DFT results

Within LAK on r2SCAN geometries, a Ga atom (bonded to 4 O; 2.39 Å from the defect) at interstitial H (charge -1; as a hydroxyl; nearest metals Zn at 2.3 Å, Ga at 2.4 Å, Zn at 2.6 Å, Ga at 2.7 Å and Zn at 2.7 Å) in am-InGaZnO$_4$ (remark: such values missed their lab check; a learned potential made the glass; the structure isn't a minimum in HSE06; it may ionize in a larger cell; metals trap two of the electrons, and in HSE06 such forms are almost never as stable as charge +1; includes a lasting rearrangement of the glass) is found to have a NQCC C_Q for Ga-71 of 26.0 MHz.